When the platinum-carbon pair (Pt(Si)–C(i)) in elemental silicon (total spin moment of 1 μB in the +1 charge state and 0 μB in the 0 charge state, with a metastable structure in the +1 charge state) is calculated with HSE06 + one-dimensional multiphonon theory (remark: the same atoms are lower as another defect; the spin is unsure; from an extrapolated curve; such values missed their lab check badly, and real capture can be far faster), the direct MPE hole capture cross section at 300 K (initial charge 0) is 3e-14 cm², the direct MPE hole capture cross section at 150 K (initial charge 0) is 5.4e-14 cm², the direct MPE hole capture cross section at 450 K (initial charge 0) is 2.1e-14 cm², the nonradiative hole capture coefficient at 300 K, direct multiphonon emission, for a centre initially in charge state 0 is 4.7e-07 cm³/s and the thermal activation energy of σp near 300 K, hole capture by the defect in charge state 0 is -0.02 eV.
We ran binary-encounter-Bethe (BEB) theory on G0W0 levels//ωB97X-D3(BJ) on gaseous Ta(SH) (name: (sulfanyl)tantalum) (remark: not checked against measurements; a ground state's spin is unsure) and found that its Maxwellian EII rate coefficient at kT_e = 2 eV is 1.8e-15 m³/s, its Maxwellian EII rate coefficient at kT_e = 3 eV is 8.7e-15 m³/s, its Maxwellian EII rate coefficient at kT_e = 5 eV is 3.6e-14 m³/s and its Maxwellian EII rate coefficient at kT_e = 10 eV is 1.3e-13 m³/s.
We ran G0W0@ωB97X-D3(BJ)//ωB97X-D3(BJ) on gaseous IrH(PF3)4 (name: hydridotetrakis(trifluorophosphine)iridium) (remark: not checked against measurements) and found that its ionisation energy of occupied level 19, counted from the highest, degenerate levels grouped is 40.1 eV.
When the etch step (*C)2(*CH)CH + HF(g) + HF(g) → (*C)2(*CH)CF + HF(g) + H2(g) (HF replacing H, with a second HF as the proton's relay) on diamond(100)-(2×1), with one H on each dimer atom (1.01 nm² cell) is calculated with r²SCAN+rVV10 (remark: the saddle may be that of another motion; charges from the smooth valence density), the AIM atomic charge of the reacting C at the TS geometry is 0.02 e.
When diffusion of the interstitial O along the Σ9 (221)[1-10] symmetric tilt grain boundary in CsCl-type RuAl is calculated with r²SCAN (remark: not checked against measurements), the migration energy along [1-10] is 1.90 eV, the migration energy along [11-4] is 2.43 eV, the minimum migration barrier over directions, relative to the bulk value is 0.30 eV and the migration barrier in the easiest direction minus the bulk's, plus the segregation energy is -0.99 eV.
When Hf0.5Zr0.5O2 + 3.12 at.% Ga + 3.12 at.% P (cation basis), orthorhombic Pbca, antipolar (σ = 0, single SQS configuration, Hf15Zr15GaPO64) is calculated with r²SCAN+rVV10 (remark: not checked against measurements), the calculated band-gap energy (counting any defect levels) is 4.29 eV.
When an O atom (bonded to 3 Ga; 2.81 Å from the defect) at an O vacancy with one H 2.6 Å away (charge -1; as H on metal; the missing O was bonded to 1 In and 2 Ga; the metals nearest to the vacant site are Ga at 1.4 Å, In at 1.9 Å, Ga at 2.1 Å, Zn at 3.1 Å and Ga at 3.4 Å) in amorphous In-Ga-Zn oxide (In:Ga:Zn = 1:4:1) is calculated with HSE06 on r²SCAN geometries (remark: such values missed their lab check; a learned potential made the glass; metals trap two of the electrons, and in HSE06 such forms are almost never as stable as charge +1), the ¹⁷O QCC (C_Q) is 4.38 MHz.
We ran ωB97M-V//r²SCAN+rVV10 on the reaction Si(CH3COO)2* + CH3COOH(g) → Si(CH3COO)3* + H* (on O) at a top Si atom (originally bonded to 4 O) on amorphous SiO2 with 1.4 free OH per nm² (1.45 nm² surface cell) (remark: not checked against measurements; a state may be metastable; another Si also takes a fifth neighbour, which the equation doesn't show; one patch of a glass that a learned potential made; the site is in a strained three-membered ring; the surface is metastable, as it has a lower form) and found that its energy change on ligand uptake is -0.90 eV.
When V_Si near the nitrided SiO2/4H-SiC interface on the polar faces (6.4 Å into the 4H-SiC from interface 2, the C face, (000-1), of 4H-SiC against nitrided SiO2, at a site bonded to 4 C) is calculated with HSE06 (remark: one site in one model; this method missed its lab check), the trap energy ET − EV for the -2/-3 transition, with respect to the a-SiO2 valence band is 5.05 eV and the trap depth below the conduction band of amorphous SiO2, -2/-3 transition is 2.42 eV.
When the decomposition of surface-bound RhCl(CO)2 to surface-bound Rh(CO)2 and Cl on Si-terminated MnP-type RhSi(011) (b < a < c) bearing an I precoverage of 7.6 per nm² (surface cell area 1.58 nm²) is calculated with harmonic transition-state theory on RPBE//rev-vdW-DF2 (remark: any barrier to entering the layer is left out; the saddle is mainly another motion than the bond's breaking; may be too fast, as any rise to the separated fragments isn't counted), the log10 of the reactive sticking coefficient at 300 °C, neglecting site blocking by the layer is -16.4.
We ran binary-encounter-Bethe (BEB) theory on G0W0 levels//ωB97X-D3(BJ) on gaseous InMe2(NCO) (name: (isocyanato)dimethylindium) (remark: not checked against measurements) and found that its position of the maximum in the electron ionisation cross-section is 81 eV.
We ran harmonic transition-state theory on optB88-vdW//rev-vdW-DF2 on O loss from MoOCl4* to give MoCl4* and O* on the Si-terminated (110) facet of Mo3Si already carrying 8.9 Si adatoms per nm² (surface cell area 1.35 nm²) (remark: the same calculation in rev-vdW-DF2 missed its lab check on clean surfaces' barriers; the surface itself rearranges; only an estimate, as no saddle converged; may be too fast, as any rise to the separated fragments isn't counted) and found that its log10 of the reactive sticking probability at 300 °C is 0.0.
When SiHC(CH3)(NCH3)2/Ni(111) is calculated with rev-vdW-DF2 (remark: some starts fell apart, so it may be short-lived), the total net Bader charge summed over the adsorbate atoms is -0.29 e, the ΔΦ (after minus before adsorption) at one adsorbate per 0.85 nm² is -1.42 eV and the largest harmonic frequency of the adsorbed species is 3050 cm^-1.
We ran rev-vdW-DF2 on the band of the antisymmetric N-C stretch of CH3 bonded to N (mixed with the rock of CH3 bonded to N; the lower in wavenumber of 2 such; one mode per cell) at the reacting site after the step N-H* + Hf(NMe2)4 → N-Hf(NMe2)3* + HNMe2 on AlN(10-10), with one NH2 on each top Al and one H on each top N (0.9 nm² cell) (remark: the product may have lower forms) and found that its d_avg of the bonds involved in the stretching mode is 1.459 angstrom.
We ran r²SCAN on the fluorine-nitrogen pair (F(O)–N(O)) in bixbyite scandium(III) oxide (in the q = 0 charge state) (remark: such values missed their lab check) and found that its O 1s XPS binding energy shift from the pristine host (initial-state approximation, one atom 3.9 Å away from the defect center) is 0.13 eV, its O 1s XPS binding energy shift from the pristine host (initial-state approximation, one atom 4.2 Å away from the defect center) is -0.11 eV, its O 1s XPS binding energy shift from the pristine host (initial-state approximation, one atom 4.9 Å away from the defect center) is 0.22 eV and its O 1s XPS binding energy shift from the pristine host (initial-state approximation, one atom 5.1 Å away from the defect center) is 0.19 eV.
We ran CCSD(T)//ωB97X-D3(BJ) on the gas-phase dissociative ionization e⁻ + MoCl3(NCMe) → MoCl3⁺ + MeCN + 2 e⁻ (NCMe: acetonitrile) (remark: not checked against measurements) and found that its minimum energy thermochemically required for the reaction at 0 K is 9.73 eV.